Computed values

Formula & Symmetry & Method & Enthalpy of formation [eV per atom] & experimental value \\
\hline
PtRuV$_{2}$ & Cmmm, #65 & GGA-PBEsol & -0.4 & - \\
MgAs$_{2}$O$_{6}$ & P-31m, #162 & r²SCAN & -1.8 & - \\
Hg3Ga2S6 & R3 & r2SCAN+rVV10 & -0.5 & - \\
strontium zirconium trioxide & Pnma, #62 & r²SCAN & -3.6 & formation enthalpy = -1767.3 kJ/mol (298 K) \\
TiPdGe & P-62m & r²SCAN & -0.7 & - \\
La4Ru & I41/amd & r²SCAN & -0.2 & - \\
GaCoFe$_{3}$ & R-3m, #166 & r²SCAN & -0.1 & - \\
hafnium disilicide & P6$_{4}$22, #181 & r²SCAN & -0.5 & - \\
lithium strontium orthosilicate & P3$_{1}$21, #152 & r²SCAN & -2.9 & - \\
TiSc$_{3}$O$_{6}$ & R-3, #148 & r²SCAN & -3.7 & - \\
MgLiRbS$_{2}$ & I-4m2, #119 & r²SCAN & -1.6 & - \\
C$_{14}$H$_{12}$O$_{3}$N$_{4}$ & P2$_{1}$, #4 & r2SCAN+D4 & -0.1 & - \\